Calculated properties

Crystal & Space group & System & Method & Remark & Magnetic moment [μB/atom] \\
\hline
MnScSi & Pnma, No. 62 & - & HSE06 hybrid DFT & - & 0.00 \\
Ni2VTaO6 & R3 & - & DFT (PBEsol) & - & 0.18 \\
Cu3Ni4Co & P2/m, No. 10 & (001) biaxial strain, ε = +2% & PBEsol+SOC & - & 0.41 \\
GdOH & R-3m, No. 166 & (0001) biaxial strain, ε = +1.5% & r2SCAN meta-GGA & - & 2.33 \\
IrCoF6 & R-3, No. 148 & - & r2SCAN meta-GGA & - & 0.50 \\
Cs2Eu2PAs & P4mm & - & DFT (PBEsol) & - & 2.33 \\
AlSmH6 & R-3m, No. 166 & - & PBEsol+SOC & - & 0.62 \\
RuFe2Cr & P4mm, No. 99 & - & BEEF-vdW & not the ground state & 1.20 \\